First-principles data

According to HSE06, a near-interface oxygen vacancy in the Al2O3/As-terminated GaAs(001) stack (4.7 Å deep in a-Al2O3 from interface 1 (top As-terminated (001) surface of GaAs), 2-fold Al-coordinated site) (remark: one site in one model) has a net spin moment (charge state 0) of 0.00 μB and a shortest distance across the vacancy, Al-Al (charge state 0) of 2.69 Å.
According to r²SCAN on HSE06 geometries, F on O's site next to N on O's site in HfO2 [Pca21] (charge -1, spin 1/2, on the O site with 3 Hf at a mean 2.10 Å and the O site with 4 Hf at a mean 2.18 Å, about C1 symmetry, nucleus: O with 3 Hf at 2.03 to 2.15 Å, 2.15 Å from the atom with the most spin) (remark: this charge is never the stable one; the electron may be partly the host's own) has a quadrupole coupling eQVzz/h of ¹⁷O of 1.94 MHz and a net spin on the atom (in its Voronoi cell) of 0.070 electrons.
At the RPBE//rev-vdW-DF2 level, adsorbed H atom on CH3-precovered Ir(211), CH3 precoverage 8.2 × 10¹⁴ cm⁻² (supercell area of 1.09 nm²) (remark: the same calculation in rev-vdW-DF2 missed its lab check on clean surfaces) shows a formation energy (against H2(g)) of -0.21 eV and a change in adsorption energy from the clean surface (positive if weaker) of 0.44 eV.
According to r²SCAN+rVV10, a 3-atom Co cluster on α-cristobalite SiO2(101) with 2.4 OSiMe3 and 2.4 OH per nm² (remark: this method missed its lab check; reactions weren't searched for, so a lower one may exist) has an energy of a form that breaks surface bonds, relative to the lowest intact form of -2.24 eV.
At the r2SCAN level, a defect pair of sodium replacing tin and a hydrogen interstitial in alpha-tin(II) oxide (in the q = 0 charge state) (remark: such values missed their lab check, which had only other elements) shows an initial-state Sn 3d binding-energy shift from the perfect crystal (one atom 2.9 Å from the defect's centre) of -0.02 eV, an initial-state Sn 3d binding-energy shift from the perfect crystal (one atom 3.2 Å from the defect's centre) of 0.09 eV, an initial-state Sn 3d binding-energy shift from the perfect crystal (one atom 3.3 Å from the defect's centre) of -0.09 eV, an initial-state Sn 3d binding-energy shift from the perfect crystal (one atom 3.4 Å from the defect's centre) of -0.15 eV, an initial-state Sn 3d binding-energy shift from the perfect crystal (one atom 3.7 Å from the defect's centre) of 0.13 eV and an initial-state Sn 3d binding-energy shift from the perfect crystal (one atom 3.9 Å from the defect's centre) of -0.21 eV.
At the PBEsol on HSE06 geometries level, osmium replacing gallium in wurtzite gallium mononitride [P63mc] (charge 0, spin 1/2, about Cs symmetry, nucleus: Ga with 4 N at 1.93 to 1.95 Å, 3.13 Å from the atom with the most spin, mean of 2 alike) shows a net spin on the atom (in its Voronoi cell) of 0.014 electrons.
According to PBE0-D3(BJ)//ωB97X-D3(BJ), the gas-phase dissociative ionization e⁻ + MgCl(NEtMe) → Mg(NEtMe)⁺ (rearranged) + Cl + 2 e⁻ (remark: not checked against measurements) has a thermochemical threshold energy at 0 K of 11.45 eV.
According to RPBE on rescaled r²SCAN geometries, cleavage fracture on a (100) plane decorated with Y_Mo substitutional defects in cubic molybdenum [Im-3m] (1 Y per 4 primitive in-plane unit cells (planar density 2.52 × 10¹⁴ cm⁻²), electrically neutral cell, fracture plane between layers initially 1.58 Å apart) (remark: not checked against measurements; may be of another magnetic state) has a relaxed work of separation (both faces together) of 4.68 J/m².
At the r2SCAN level, a metal with a share of the trapped electrons at an O vacancy holding one H (charge -1; with two electrons trapped on metals) in amorphous In-Ga-Zn oxide (In:Ga:Zn = 4:1:1) (remark: such values missed their lab check, which had only other elements; a learned potential made the glass; most sites may ionize in a larger cell; some sites aren't minima in HSE06; some sites include a lasting rearrangement of the glass; most sites are probably less stable than at charge +1) shows a size of the quadrupole coupling C_Q of ¹¹⁵In (mean over the 4 sites where it's bonded to 4 O and 1 H) of 192 MHz and a size of the quadrupole coupling C_Q of ¹¹⁵In (mean over the 4 sites where it's bonded to 5 O) of 200 MHz.
According to harmonic transition-state theory on r²SCAN+rVV10//rev-vdW-DF2, the reaction CH3CHCH2* → CH2CHCH2* + H* on Si-terminated PtSi(011) (axes b < a < c) precovered with 12.7 Pt per nm² (supercell area of 1.58 nm²) (remark: the same calculation in rev-vdW-DF2 missed its lab check on clean surfaces' barriers; the layer has a lower arrangement that the search missed; the surface itself rearranges; counts from the reactant's rearranged layer; the layer is metastable) has a log10 of the reaction probability per collision from the gas (300 °C) of 0.0.
At the optB88-vdW on rev-vdW-DF2 geometries level, an ordered monolayer of the sulfonic acid C18H38O3S (R-SO3H → RSO3* + ½ H2, R = octadecyl) on clean Pt(111) single-crystal surface (1-molecule cell, 3.75 molecules/nm²) (remark: not checked against measurements) shows a reaction energy per molecule (from the uncoated surface and the gas, negative if favourable) of -2.63 eV.
At the DD-PBE0 on HSE06 geometries level, a defect pair of lithium replacing magnesium and nitrogen replacing oxygen in cubic magnesium monoxide [Fm-3m] (-1 charge state, total spin 1/2, approximate point group C_4v) shows a net spin on all the Li atoms of 0.04 electrons, a net spin on all the Mg atoms of 0.04 electrons, a net spin on all the N atoms of 0.81 electrons and a net spin on all the O atoms of 0.11 electrons.
At the HSE06 on r²SCAN geometries level, an O atom (bonded to 2 In and 2 Zn at 2.00 to 2.50 Å) in amorphous In-Zn oxide (In:Zn = 5:1) (defect-free, quenched sample 7) (remark: such values missed their lab check; a learned potential made the glass) shows a quadrupole coupling C_Q of ¹⁷O of 2.75 MHz.
According to rev-vdW-DF2, the band of the antisymmetric B-H stretch of BH2 bonded to Si (one mode per cell) at the reacting site after the step BH3(g) → BH2* + H* (at two neighbouring top atoms (bare Si and bare Si)) on Si(111) covered with hydrogen except at the reacting site (1.2 nm² surface cell) (remark: the product may have lower forms) has a mean length of the stretching bonds of 1.202 Å.
At the transition-state theory on RPBE with r²SCAN+rVV10's prefactor level, a lone Fe ad-atom on Rh(100) (remark: the same calculation in r2SCAN+rVV10 missed its lab check on barriers; the prefactor is assumed, and may be tenfold off) shows a rate per path of exchange with a surface atom (25 °C) of 9.8e-08 s⁻¹, a rate per path of exchange with a surface atom (100 °C) of 0.00085 s⁻¹, a rate per path of exchange with a surface atom (250 °C) of 26 s⁻¹ and a rate per path of exchange with a surface atom (400 °C) of 8000 s⁻¹.
At the r²SCAN ΔSCF on r²SCAN+rVV10 geometries level, a C atom (in a molecule with no bond to the surface; bonded to 2 H and 2 C; one of 2 alike) of intact adsorbed Ru(EtCp)2 on Ru(0001), with a full layer of H in fcc hollows (coverage 0.99 per nm²) (remark: not checked against measurements) shows a core-level C 1s binding-energy shift (relative to C bonded to 2 H and 2 C in gaseous Ru(EtCp)2, after adding the adsorbate-free surface's work function) of -1.01 eV, an initial-state part of the C 1s shift (relative to C bonded to 2 H and 2 C in gaseous Ru(EtCp)2, after adding the adsorbate-free surface's work function) of 0.28 eV and a final-state (screening) part of the C 1s shift (relative to C bonded to 2 H and 2 C in gaseous Ru(EtCp)2, after adding the adsorbate-free surface's work function) of -1.29 eV.